| Compound | Symmetry | System | Theory | Remark | Result |
|---|---|---|---|---|---|
| TiMoN2 | P3m1 | -2% biaxial strain in the (0001) plane | DFT-PBE | - | density of states within about 0.2 eV of the Fermi energy 0.507 states/eV per atom; spin polarization near the Fermi level -6.77 %; maximum local spin moment 0.121 Bohr magnetons; strain energy E_s 16.25 meV/atom; half-trace of the in-plane stress tensor (compression negative) -13.37 GPa |
| SrTiNi2Bi2 | R3m | - | vdW-DF-cx | doubtful | density of states within about 0.2 eV of the Fermi energy 0.235 states/eV per atom |
| cubic Co3InN | Pm-3m, #221 | +1% uniaxial deformation along [111] | RPBE | - | density of states within about 0.2 eV of the Fermi energy 0.557 states/eV per atom; spin polarization near the Fermi level -47.25 %; maximum local spin moment 1.012 Bohr magnetons; strain energy E_s 0.776 meV/atom; stress along the uniaxial loading direction (positive for tension) 2.231 GPa |
| rhombohedral TaNb2TiC3 | R3m, #160 | - | BLYP | - | density of states within about 0.2 eV of the Fermi energy 0.511 states/eV per atom |
| tetragonal Pb2TiMnO6 | P4/mmm, #123 | - | DFT (LDA) | - | density of states within about 0.2 eV of the Fermi energy 0.160 states/eV per atom; spin polarization near the Fermi level 83.94 %; maximum local spin moment 2.546 Bohr magnetons |
| delta-WN | - | (0001) in-plane biaxial strain of +2% | WC | - | density of states within about 0.2 eV of the Fermi energy 0.485 states/eV per atom; ⟨v_F⟩ 7.239 10⁵ m/s; strain energy E_s 16.25 meV/atom; half-trace of the in-plane stress tensor (compression negative) 12.18 GPa |
| Ag | R-3m | - | DFT (LDA) | - | density of states within about 0.2 eV of the Fermi energy 0.274 states/eV per atom; ⟨v_F⟩ 13.20 10⁵ m/s |
| tetragonal LiZnH2 | P4/mmm, #123 | - | DFT-PBEsol | - | density of states within about 0.2 eV of the Fermi energy 0.155 states/eV per atom; ⟨v_F⟩ 9.136 10⁵ m/s |